BAs (P6_3/mmc, No. 194) by rev-vdW-DF2 → density 3.910 g/cm³, average nearest-neighbour interatomic distance 1.956 Å, lattice parameter along the a axis 3.387 Å, average of the 3 shortest interatomic distances from the As site 1.956 Å [expt.: BAs (F-43m): density 5.22 g/cm³]
VPt2Se6 (P-3m1) by rev-vdW-DF2 → density 8.108 g/cm³, average nearest-neighbour interatomic distance 2.531 Å, lattice parameter along the a axis 3.694 Å, cell parameter along the c axis 15.85 Å, average of the 6 shortest interatomic distances from the V site 2.555 Å
YTaO4 (Cmmm, No. 65) by DFT-r2SCAN → density 6.955 g/cm³, average nearest-neighbour interatomic distance 2.026 Å, lattice parameter along the a axis 6.923 Å, unit-cell parameter b 7.139 Å, cell parameter along the c axis 3.225 Å, average of the 6 shortest interatomic distances from the Y site 2.242 Å [expt.: YTaO4 (phase not stated): density 7.5 g/cm³ (Nb-activated phosphor)]
InGaAsBi (Pmm2, No. 25) by DFT-PBE → density 6.191 g/cm³, average nearest-neighbour interatomic distance 2.659 Å, lattice parameter along the a axis 4.402 Å, unit-cell parameter b 4.476 Å, cell parameter along the c axis 6.378 Å, average of the 4 shortest interatomic distances from the Bi site 2.828 Å
CaCo2O4 (Fd-3m, No. 227) by DFT-r2SCAN → density 4.913 g/cm³, average nearest-neighbour interatomic distance 1.971 Å, lattice parameter along the a axis 8.435 Å, min. NN distance for Co 1.942 Å
Cu2AlBC2 (P-6m2, No. 187) by DFT-PBEsol → density 5.279 g/cm³, average nearest-neighbour interatomic distance 1.999 Å, lattice parameter along the a axis 3.101 Å, cell parameter along the c axis 7.136 Å, average of the 18 shortest interatomic distances from the Cu site 2.720 Å
SiGe (I-4m2) by DFT-PBE → density 4.843 g/cm³, average nearest-neighbour interatomic distance 2.582 Å, lattice parameter along the a axis 4.972 Å, cell parameter along the c axis 2.794 Å, average of the 6 shortest interatomic distances from the Ge site 2.653 Å
Nb2NiCo3 (P6_3/mmc, No. 194) by DFT-PBEsol → density 9.466 g/cm³, average nearest-neighbour interatomic distance 2.478 Å, lattice parameter along the a axis 4.728 Å, cell parameter along the c axis 7.636 Å, average of the 6 shortest interatomic distances from the Ni site 2.354 Å